Simulation summary

rev-vdW-DF2 predicts that Al-terminated Al$_3$Ta(110) with one Ta atom 4.0 Å below the surface replaced by Ti (remark: this method missed its lab check on pure metals) has a substitution energy (Ti taken from solid Ti, Ta returned to solid Ta) of -0.34 eV.
r2SCAN with half a core hole gives an O atom (neighbours Ga at 1.84 Å (which has 4 O), Ga at 1.89 Å (4 O), Ga at 2.01 Å (6 O)) in amorphous Ga$_2$O$_3$ (sample 3, generated by quenching, no defect introduced, smeared by 1 eV, energy axis anchored to the peak position measured for ZnO) (remark: such values missed their lab check; a learned potential made the glass) an onset of the O K-edge absorption (where the cross-section reaches 0.25 Mb) of 532.80 eV, a centroid of the O K-edge absorption (over 528 to 548 eV) of 539.43 eV, a peak energy of the O K-edge absorption (1st of 4 peaks) of 535.1 eV, a peak energy of the O K-edge absorption (2nd of 4 peaks) of 536.8 eV, a peak energy of the O K-edge absorption (3rd of 4 peaks) of 539.1 eV and a peak energy of the O K-edge absorption (4th of 4 peaks) of 544.8 eV.
transition-state theory on CCSD(T)//PBE0-D3(BJ) gives the gas-phase reaction Ge(OtBu)2 → Ge(OH)(OtBu) + Me2C=CH2 (remark: not checked against measurements) a log10 of the high-pressure rate constant in s⁻¹ (200 °C) of -12.9, a log10 of the high-pressure rate constant in s⁻¹ (300 °C) of -8.3 and a log10 of the high-pressure rate constant in s⁻¹ (400 °C) of -5.0.
r²SCAN predicts that wurtzite AlN doped with 41.7% Sc on the cation sites ((0001) growth plane, -1% biaxial strain, disorder represented by a single quasi-random Al$_{28}$Sc$_{20}$N$_{48}$ supercell) (remark: the same calculation in r2SCAN+rVV10 missed its lab check) has an optical permittivity perpendicular to c of 5.10 and an optical permittivity along c of 5.34.
PBE0-D3(BJ)//ωB97X-D3(BJ) predicts that the reaction Fe(CO)$_3$(g) + e⁻ → Fe(CO)$_2$⁺(g) + CO(g) + 2e⁻ (remark: not checked against measurements) has a thermochemical threshold energy at 0 K of 7.91 eV.
rev-vdW-DF2 predicts that the reaction Ru(C2H5)Cp(CO)2* → Ru(CH3CH)Cp(CO)2* + H* on Ru(0001) precovered with 1.3 (Cp) per nm² (simulation cell of 1.59 nm² in the surface plane) (remark: this method missed its lab check on clean surfaces' barriers) has an activation barrier from the adsorbed reactant of 0.28 eV, an energy of the transition state relative to the gas-phase reactant of -2.46 eV and an energy of the transition state less that on the clean surface, both relative to the gas of 0.07 eV.
PBEsol ΔSCF on r2SCAN+rVV10 geometries gives a surface O atom (bonded to 2 Al, and to Al of the adsorbate; accepting an H bond from O; level with the adsorbate-free surface's top heavy atom) beside the adsorbed product of the step O-AlMe2* + H2O → O-AlMe(OH)* + CH4 (earlier: AlMe3 monomer binds at O-H and loses Me as CH4) on hydroxylated (0001) surface of α-Al$_2$O$_3$ with a bridging OH density of 15.3 nm⁻² (adsorbed at a surface density of 0.73 × 10¹⁴ per cm²) (remark: its lab check passed, but had no case like this; the product may have lower forms) a core-level O 1s binding energy (from the vacuum level of the adsorbate-free surface, calibrated to one measured line) of 533.99 eV and a core-level O 1s binding-energy shift (relative to the substrate's own line) of -0.35 eV.
B2GP-PLYP-D3(BJ)//ωB97X-D3(BJ) gives the gas-phase dissociative ionization e⁻ + ZrCl3(OSiH3) → ZrCl2(OSiH3)⁺ + Cl + 2 e⁻ (remark: not checked against measurements) a thermochemical threshold energy at 0 K of 12.28 eV.
r²SCAN gives an In atom (bonded to 6 O; 2.35 Å from the defect) at an O vacancy (charge +2; the missing O was bonded to 2 In and 1 Zn; nearest metals In at 2.3 Å, In at 2.4 Å, Zn at 2.8 Å, In at 2.8 Å and In at 3.1 Å) in amorphous indium gallium zinc oxide with an atomic ratio of In:Ga:Zn = 2:1:2 (remark: not checked against measurements; a learned potential made the glass; without the cell's charged background, about 0.2 eV higher per unit of positive charge; with the core hole its sign may differ) an initial-state In 1s binding-energy shift (relative to its element's mean in the defect-free film) of 0.15 eV and an initial-state In 1s binding-energy shift (relative to the same atom without the defect) of 0.14 eV.
transition-state theory on rev-vdW-DF2//r2SCAN+rVV10 gives the reaction Si3H8(g) → SiH(SiH3)2* + H* (dissociative adsorption) at the two atoms of one dimer (bare Ge and bare Ge) on clean Si(001)-2x1 (2.36 nm² slab cell) (remark: r2SCAN+rVV10 missed its lab check on barriers) a log10 of the rate constant of crossing the barrier in s⁻¹ (from the adsorbed state, 800 °C) of 9.1 and a log10 of the rate constant of crossing the barrier in s⁻¹ (from the adsorbed state, 1000 °C) of 9.5.
r2SCAN-D4/SMD//B3LYP-D4 predicts that Si(OSiH$_3$)$_3$–OSiH$_3$ + H2O (aqueous Si–O cleavage assisted by H$_3$PO$_4$, SiO$_2$ cluster model) (1 M etchant, +3 explicit H2O, direct reaction, no adduct formed) (remark: this method missed its lab check) has a Gibbs energy of the reactant complex relative to the separated reactants (25 °C) of 27.6 kJ/mol, a Gibbs energy of the transition state relative to the separated reactants (Si-O forms, Si-O breaks and 4 H transfers, 25 °C) of 83.0 kJ/mol and a Gibbs energy of the product complex relative to the separated reactants (25 °C) of 28.5 kJ/mol.
RPBE + Boltzmann transport predicts that Cu3Al (Pmmn) (with the a axis shorter than b) (remark: the same calculation in r2SCAN missed its lab check) has a phonon-limited resistivity at 295 K (along a) of 3.91 μΩ cm, a phonon-limited resistivity at 295 K (along b) of 5.63 μΩ cm, a phonon-limited resistivity at 295 K (along c) of 5.63 μΩ cm and a phonon-limited resistivity at 295 K (averaged over directions) of 4.91 μΩ cm.
scalar-relativistic r2SCAN gives an isolated N⁰–Hf⁰ atom pair (lowest-lying state found, classical elastic scattering, repulsive part of the interaction, Hf initially at rest, vs. N lab kinetic energy) (remark: not checked against measurements) a nuclear stopping cross section (at 108 eV) of 38.1 eV Å², a nuclear stopping cross section (at 324 eV) of 71.3 eV Å², a nuclear stopping cross section (at 1078 eV) of 122 eV Å² and a nuclear stopping cross section (at 3235 eV) of 176 eV Å².
LAK gives orthorhombic InPd$_2$ (#62) (r2SCAN-relaxed structure, b < a < c) a mean Fermi velocity of 7.62 ×10⁵ m/s.
transition-state theory on HSE06-D3(BJ)//r2SCAN+rVV10 predicts that the reaction [C2H3O2]* + Ti(NMe2)4 → NMe2* + [C2H3O2]Ti(NMe2)3 (Ti(NMe2)4 = tetrakis(dimethylamido)titanium) at a full inhibitor layer of acetic acid (bound by AcOH + NH2* → C2H3O2* + NH3; 4.3 per nm²) on a-Si$_3$N$_4$ slab terminated by NH$_2$ (4.3 nm⁻²) and NH (4.3 nm⁻²) (1.16 nm² supercell, gas pressure 10 Pa) (remark: not checked against measurements; its edge-sharing tetrahedra may be unusually reactive; one patch of a glass that a learned potential made; the slab has a lower form; with estimated vibrations) has a log10 of the net rate per site in s⁻¹, ignoring competing reactions (150 °C) of -31.9, a log10 of the net rate per site in s⁻¹, ignoring competing reactions (250 °C) of -26.7 and a log10 of the net rate per site in s⁻¹, ignoring competing reactions (350 °C) of -23.2.
PBE0-D3(BJ) predicts that gaseous SnH2(OH2) has a dipole moment of 2.52 D, a HOMO energy of -6.05 eV, a theoretical HOMO-LUMO gap of 4.35 eV, a zero-point energy of 93.7 kJ/mol, a standard entropy at 298 K of 304 J/(mol K) and a harmonic wavenumber of the strongest infrared band of 1662 cm-1.